Simulation summary

With RPBE//r²SCAN+rVV10, we obtain for the reaction Hf(CH3CN)2* + 4 Cl* → Hf vacancy + HfCl4(CH3CN)2(g) at a top Hf atom (originally bonded to 4 O and 3 Cl) on surface-chlorinated monoclinic HfO2(-111) (Cl coverage: 9.2 atoms/nm²) (1.31 nm^2 surface supercell) (remark: not checked against measurements; a state may be metastable; includes the strain of a crowded layer; may include a rearrangement of the surface) a desorption energy of the etch product of 0.28 eV.